Computed values

According to SevenNet-0 (machine-learned potential), AlGa2F9 (space group P-3m1) has a bulk modulus of 113 GPa.
At the PBE level, TaNbRu2 (space group P4/mmm) shows a bulk modulus of 234 GPa.
At the PET-MAD-S 1.6 (machine-learned potential) level, monoclinic CdPb₄S₄Se (space group Cm) shows a bulk modulus of 52 GPa.
At the MACE-MPA-0+D3(BJ) (machine-learned potential) level, Hf2ZrS5Se (space group P3m1) shows a bulk modulus of 42 GPa.
According to r2SCAN, rock-salt calcium monoselenide has a bulk modulus of 52 GPa. Measurements on it find a bulk modulus of 49 GPa (rock-salt).
According to MACE-MPA-0 (machine-learned potential), orthorhombic Si₂CSn (space group Pmn2₁) has a bulk modulus of 92 GPa.
At the PET-OMAD-S+D3(BJ) (machine-learned potential) level, orthorhombic PdRbCsBrCl₅ (space group Imm2) shows a bulk modulus of 17 GPa.
According to PBE+D3(BJ), trigonal Ga₄TeSSe₂ (space group P3m1) has a bulk modulus of 31 GPa.